Calculated properties

aqueous complexation reaction [Ru(H2O)6]³⁺ + I⁻ = [RuI(H2O)5]²⁺ + H2O; PBE0-D3(BJ)/SMD//B3LYP-D4 with 12 explicit outer waters (remark: the same calculation in ωB97M-V/SMD missed its lab check; the method's mean absolute error on like measurements is 2.2 log units); lg K for complex formation at 25 °C: 3.0
the aqueous equilibrium [CoF2(H2O)4]⁺ + F⁻ ⇌ [CoF3(H2O)3] + H2O; ωB97M-V/SMD//B3LYP-D4 with 12 explicit outer waters plus a DLPNO-CCSD(T) correction found without them (remark: the same calculation in ωB97M-V/SMD missed its lab check; the method's mean absolute error on like measurements is 2.3 log units); lg K for complex formation at 25 °C: 3.6
[Au(H2O)4]³⁺(aq) + C2H4NO2⁻(aq) ⇌ [Au(C2H5NO2)(OH)(H2O)2]²⁺(aq) + H2O, ligand, in any protonation state: glycinate; ωB97M-V/C-PCM//B3LYP-D4 with no outer waters (remark: the same calculation in ωB97M-V/SMD missed its lab check); lg K for complex formation at 25 °C: 60.7
aqueous equilibrium [Ce(H2O)8]³⁺ + C10H12N2O8⁴⁻ ⇌ [Ce(C10H12N2O8)(H2O)2]⁻ + 6 H2O, ligand, in any protonation state: ethylenediaminetetraacetate; ωB97M-V/C-PCM//B3LYP-D4 with no outer waters (remark: the same calculation in ωB97M-V/SMD missed its lab check); lg K for complex formation at 25 °C: 65.1
displacement of 2 H2O from [Ca(H2O)9]²⁺(aq) by H2PO4⁻(aq) to form [Ca(H2PO4)(H2O)7]⁺(aq), ligand, in any protonation state: phosphate; ωB97M-V/SMD//B3LYP-D4 with no outer waters (remark: this method missed its lab check; the method's mean absolute error on like measurements is 8.1 log units); lg K for complex formation at 25 °C: 5.8; standard molar Gibbs energy of reaction at 25 °C: -33.3 kJ/mol
aqueous equilibrium [SnF3]⁻ + F⁻ ⇌ [SnF4]²⁻; DLPNO-CCSD(T)/CBS//B3LYP-D4 plus ωB97M-V/SMD solvation with no outer waters (remark: the same calculation in ωB97M-V/SMD missed its lab check; the method's mean absolute error on like measurements is 9.5 log units); lg K for complex formation at 25 °C: 1.1
aqueous equilibrium [Ce(H2O)8]³⁺ + NH3 ⇌ [Ce(NH3)(H2O)8]³⁺; r²SCAN-D4/SMD//B3LYP-D4 with no outer waters (remark: the same calculation in ωB97M-V/SMD missed its lab check; the method's mean absolute error on like measurements is 8.8 log units; Ce's f orbital was held fixed, which can move it by several kJ/mol); lg K for complex formation at 25 °C: 0.7
the aqueous equilibrium [Pt(H2O)4]²⁺ + C2H3O2⁻ ⇌ [Pt(C2H3O2)(H2O)3]⁺ + H2O, ligand, in any protonation state: acetate; ωB97M-V/C-PCM//B3LYP-D4 with no outer waters (remark: the same calculation in ωB97M-V/SMD missed its lab check); lg K for complex formation at 25 °C: 24.3
the aqueous equilibrium [PdCl(H2O)3]⁺ + Cl⁻ ⇌ [PdCl2(H2O)2] + H2O; LC-ωPBE-D3(BJ)/SMD//B3LYP-D4 with no outer waters (remark: the same calculation in ωB97M-V/SMD missed its lab check; the method's mean absolute error on like measurements is 8.8 log units); lg K for complex formation at 25 °C: 13.9
inner-sphere complexation of [GaCl(H2O)5]²⁺ with Cl⁻ in water to give [GaCl2(H2O)4]⁺ and H2O; ωB97M-V/C-PCM//B3LYP-D4 with no outer waters (remark: the same calculation in ωB97M-V/SMD missed its lab check); lg K for complex formation at 25 °C: 13.6
the aqueous equilibrium [Ir(NH3)3(H2O)3]³⁺ + NH3 ⇌ [Ir(NH3)4(H2O)2]³⁺ + H2O; ωB97M-V/SMD//B3LYP-D4 with 12 explicit outer waters (remark: this method missed its lab check; the method's mean absolute error on like measurements is 1.8 log units); lg K for complex formation at 25 °C: 8.5; standard molar Gibbs energy of reaction at 25 °C: -48.3 kJ/mol
[In(H2O)6]³⁺(aq) + H3SiO4⁻(aq) ⇌ [In(H3SiO4)(H2O)5]²⁺(aq) + H2O, ligand, in any protonation state: silicate; r²SCAN-D4/SMD//B3LYP-D4 with no outer waters (remark: the same calculation in ωB97M-V/SMD missed its lab check; the method's mean absolute error on like measurements is 8.8 log units); lg K for complex formation at 25 °C: 18.0